Relaxed structures from a DFT study of C on S's site next to Ti on Mo's site in MoS2 (P63/mmc); 2H polytype, at the measured lattice

They can include metastable forms, forms that only their symmetry keeps from distorting, and reference structures, such as a clean host or a free molecule. Many lattices were held, and may come from another functional. Learned potentials proposed many of the starting structures, and made any amorphous part.

A supercell with the defect (1 C, 23 Mo, 47 S and 1 Ti atoms), relaxed in r2SCAN:
72
Lattice="0 10.9777 0 9.507 -5.4889 0 -3.169 0 -12.324" pbc="T T T"
S 6.304 -1.822 -10.796
S -1.598 0.912 -10.801
S 1.594 0.917 -10.778
S 4.734 0.884 -10.798
S -0.016 3.675 -10.821
S 3.168 3.67 -10.798
S 6.311 3.658 -10.824
S -1.599 6.408 -10.804
S 1.597 6.422 -10.803
S 4.731 6.43 -10.795
S -0.015 9.125 -10.786
C 3.222 -1.859 -9.75
Mo 6.318 1.843 -9.252
Mo -0.008 1.859 -9.265
Mo -1.587 4.579 -9.254
Mo 1.559 4.566 -9.256
Mo 4.759 4.579 -9.251
Mo -1.625 10.043 -9.263
Mo 6.331 -3.658 -9.243
Ti 1.484 -0.882 -9.232
Mo 4.842 -0.867 -9.169
Mo 3.182 1.859 -9.243
Mo 3.156 7.21 -9.175
Mo -0.011 7.283 -9.242
S 3.151 -1.829 -7.739
S 6.389 -1.83 -7.654
S -1.577 0.904 -7.712
S 1.565 0.962 -7.706
S 4.756 0.97 -7.657
S -0.012 3.665 -7.703
S 3.16 3.68 -7.706
S 6.324 3.659 -7.694
S -1.609 6.402 -7.703
S 1.536 6.361 -7.656
S 4.777 6.363 -7.656
S -0.062 9.127 -7.695
S 6.34 -3.656 -4.629
S 1.587 -0.909 -4.627
S 4.751 -0.91 -4.631
S 7.927 -0.907 -4.627
S 0.004 1.836 -4.627
S 3.169 1.836 -4.627
S 6.341 1.836 -4.627
S 1.586 4.577 -4.626
S 4.754 4.577 -4.628
S 7.925 4.58 -4.628
S 0 7.324 -4.626
S 3.17 7.325 -4.629
Mo 7.926 -4.567 -3.075
Mo 3.172 -1.824 -3.073
Mo 6.34 -1.824 -3.081
Mo 1.588 0.921 -3.072
Mo 4.756 0.92 -3.076
Mo 7.924 0.921 -3.071
Mo 0.001 3.666 -3.072
Mo 3.172 3.664 -3.072
Mo 6.34 3.665 -3.074
Mo 1.586 6.409 -3.075
Mo 4.756 6.409 -3.076
Mo 0.002 9.155 -3.074
S 6.339 -3.649 -1.523
S 1.587 -0.911 -1.519
S 4.759 -0.911 -1.522
S 7.919 -0.912 -1.52
S 0.001 1.836 -1.52
S 3.174 1.834 -1.519
S 6.337 1.836 -1.519
S 1.585 4.58 -1.521
S 4.756 4.58 -1.521
S 7.924 4.581 -1.522
S 0.002 7.324 -1.52
S 3.172 7.323 -1.522

A supercell with the defect (1 C, 23 Mo, 47 S and 1 Ti atoms), relaxed in HSE06:
72
Lattice="0 10.9777 0 9.507 -5.4889 0 -3.169 0 -12.324" pbc="T T T"
S 6.306 -1.819 -10.783
S -1.602 0.914 -10.786
S 1.593 0.93 -10.765
S 4.742 0.893 -10.785
S -0.019 3.674 -10.804
S 3.168 3.671 -10.782
S 6.31 3.661 -10.809
S -1.601 6.405 -10.79
S 1.592 6.41 -10.789
S 4.731 6.424 -10.781
S -0.025 9.119 -10.773
C 3.238 -1.873 -9.726
Mo 6.323 1.848 -9.252
Mo -0.013 1.86 -9.265
Mo -1.589 4.578 -9.254
Mo 1.559 4.561 -9.254
Mo -1.628 10.046 -9.263
Mo 6.327 -3.654 -9.243
Ti 1.488 -0.881 -9.244
Mo 4.844 -0.86 -9.173
Mo 3.188 1.861 -9.244
Mo 4.758 4.578 -9.249
Mo 3.153 7.201 -9.176
Mo -0.013 7.276 -9.244
S 3.151 -1.83 -7.757
S 6.387 -1.827 -7.668
S -1.58 0.905 -7.728
S 1.568 0.966 -7.724
S 4.761 0.977 -7.672
S -0.016 3.663 -7.718
S 3.16 3.677 -7.719
S 6.325 3.662 -7.708
S -1.609 6.401 -7.718
S 1.529 6.354 -7.671
S 4.775 6.361 -7.67
S -0.063 9.123 -7.716
S 6.34 -3.655 -4.612
S 1.588 -0.909 -4.61
S 4.752 -0.909 -4.613
S 7.927 -0.907 -4.61
S 0.004 1.836 -4.61
S 3.17 1.836 -4.61
S 6.341 1.836 -4.61
S 1.586 4.578 -4.609
S 4.755 4.578 -4.61
S 7.925 4.58 -4.611
S 0.001 7.325 -4.609
S 3.171 7.326 -4.611
Mo 7.925 -4.567 -3.073
Mo 3.172 -1.824 -3.071
Mo 6.34 -1.823 -3.079
Mo 1.587 0.921 -3.071
Mo 4.756 0.921 -3.074
Mo 7.925 0.921 -3.071
Mo 0.001 3.666 -3.071
Mo 3.172 3.665 -3.071
Mo 6.341 3.665 -3.073
Mo 1.586 6.41 -3.074
Mo 4.757 6.409 -3.074
Mo 0.003 9.155 -3.073
S 6.339 -3.649 -1.537
S 1.587 -0.91 -1.535
S 4.759 -0.911 -1.537
S 7.92 -0.911 -1.535
S 0.001 1.836 -1.535
S 3.173 1.835 -1.534
S 6.338 1.836 -1.535
S 1.586 4.581 -1.536
S 4.756 4.58 -1.536
S 7.924 4.581 -1.537
S 0.002 7.325 -1.536
S 3.172 7.323 -1.537

A supercell with the defect (1 C, 23 Mo, 47 S and 1 Ti atoms), relaxed in PBEsol:
72
Lattice="0 10.9777 0 9.507 -5.4889 0 -3.169 0 -12.324" pbc="T T T"
S 6.308 -1.824 -10.787
S -1.601 0.91 -10.791
S 1.586 0.92 -10.771
S 4.734 0.883 -10.79
S -0.017 3.676 -10.815
S 3.165 3.668 -10.788
S 6.307 3.653 -10.818
S -1.6 6.407 -10.795
S 1.596 6.419 -10.795
S 4.732 6.423 -10.787
S -0.026 9.123 -10.781
C 3.214 -1.856 -9.757
Mo -0.01 1.861 -9.262
Mo -1.586 4.577 -9.251
Mo 1.555 4.567 -9.253
Mo -1.63 10.038 -9.258
Mo 6.328 -3.66 -9.237
Ti 1.478 -0.884 -9.23
Mo 4.844 -0.871 -9.166
Mo 6.314 1.84 -9.248
Mo 3.176 1.853 -9.239
Mo 4.758 4.575 -9.246
Mo 3.159 7.206 -9.171
Mo -0.012 7.286 -9.238
S 3.148 -1.831 -7.753
S 6.393 -1.833 -7.653
S -1.578 0.903 -7.713
S 1.558 0.96 -7.707
S 4.755 0.968 -7.658
S -0.013 3.666 -7.701
S 3.156 3.677 -7.708
S 6.321 3.655 -7.692
S -1.61 6.402 -7.704
S 1.534 6.359 -7.657
S 4.778 6.356 -7.655
S -0.068 9.127 -7.694
S 6.342 -3.655 -4.63
S 1.589 -0.907 -4.624
S 4.753 -0.909 -4.63
S 7.929 -0.905 -4.628
S 0.008 1.837 -4.626
S 3.17 1.838 -4.626
S 6.343 1.838 -4.627
S 1.589 4.58 -4.625
S 4.756 4.578 -4.628
S 7.928 4.58 -4.627
S 0.003 7.326 -4.625
S 3.172 7.327 -4.627
Mo 7.928 -4.565 -3.079
Mo 3.174 -1.823 -3.075
Mo 6.342 -1.822 -3.085
Mo 1.59 0.923 -3.073
Mo 4.757 0.923 -3.08
Mo 7.926 0.924 -3.075
Mo 0.004 3.668 -3.076
Mo 3.174 3.667 -3.074
Mo 6.342 3.667 -3.077
Mo 1.588 6.411 -3.077
Mo 4.759 6.411 -3.079
Mo 0.005 9.157 -3.075
S 6.342 -3.648 -1.532
S 1.589 -0.909 -1.523
S 4.761 -0.908 -1.53
S 7.923 -0.909 -1.529
S 0.003 1.839 -1.526
S 3.177 1.837 -1.524
S 6.339 1.837 -1.526
S 1.588 4.582 -1.526
S 4.758 4.582 -1.526
S 7.925 4.583 -1.527
S 0.003 7.326 -1.525
S 3.175 7.325 -1.527

A supercell with the defect (1 C, 23 Mo, 47 S and 1 Ti atoms), relaxed in RPBE:
72
Lattice="0 10.9777 0 9.507 -5.4889 0 -3.169 0 -12.324" pbc="T T T"
S 6.304 -1.823 -10.813
S -1.6 0.911 -10.817
S 1.592 0.917 -10.796
S 4.735 0.887 -10.817
S -0.017 3.673 -10.836
S 3.167 3.667 -10.812
S 6.311 3.657 -10.84
S -1.599 6.408 -10.82
S 1.594 6.418 -10.821
S 4.731 6.425 -10.811
S -0.019 9.122 -10.806
C 3.232 -1.868 -9.776
Mo 6.319 1.843 -9.255
Mo -0.011 1.857 -9.268
Mo -1.588 4.577 -9.258
Mo 1.559 4.564 -9.259
Mo 4.758 4.576 -9.253
Mo -1.626 10.042 -9.265
Mo 6.329 -3.658 -9.246
Ti 1.482 -0.883 -9.241
Mo 4.841 -0.863 -9.177
Mo 3.183 1.854 -9.245
Mo 3.153 7.205 -9.181
Mo -0.01 7.283 -9.245
S 3.151 -1.831 -7.733
S -1.579 0.903 -7.702
S 1.563 0.958 -7.696
S -0.013 3.663 -7.692
S 3.158 3.676 -7.694
S 6.325 3.658 -7.682
S -1.609 6.402 -7.693
S -0.061 9.127 -7.684
S 6.387 -1.831 -7.644
S 4.756 0.971 -7.645
S 1.533 6.359 -7.645
S 4.776 6.361 -7.646
S 6.34 -3.653 -4.638
S 1.588 -0.908 -4.637
S 4.753 -0.909 -4.639
S 7.926 -0.906 -4.636
S 0.004 1.838 -4.636
S 3.17 1.837 -4.636
S 6.342 1.836 -4.635
S 1.586 4.579 -4.635
S 4.755 4.579 -4.637
S 7.925 4.582 -4.638
S 0 7.325 -4.635
S 3.171 7.327 -4.638
Mo 7.926 -4.565 -3.071
Mo 3.173 -1.822 -3.069
Mo 6.34 -1.822 -3.075
Mo 1.588 0.923 -3.068
Mo 4.756 0.921 -3.071
Mo 7.925 0.922 -3.067
Mo 0.001 3.668 -3.068
Mo 3.172 3.666 -3.069
Mo 6.341 3.667 -3.071
Mo 1.587 6.411 -3.072
Mo 4.757 6.412 -3.072
Mo 0.003 9.157 -3.071
S 6.339 -3.646 -1.504
S 1.587 -0.909 -1.503
S 4.76 -0.91 -1.503
S 7.919 -0.911 -1.501
S 0.001 1.838 -1.503
S 3.174 1.836 -1.503
S 6.338 1.837 -1.503
S 1.586 4.582 -1.505
S 4.756 4.581 -1.505
S 7.924 4.583 -1.506
S 0.003 7.326 -1.505
S 3.172 7.325 -1.506
